Simulation summary

r2SCAN+rVV10 gives a surface Hf atom (bonded to 7 O; 3.3 Å below the surface's top heavy atom; one of 2 alike) of amorphous HfO2 with 6.7 OH groups/nm² (remark: one small patch, and a learned potential made the glass) a smallest bond length d(Hf–O) of 2.09 Å and a distance from Hf to its farthest bonded O neighbor of 2.31 Å.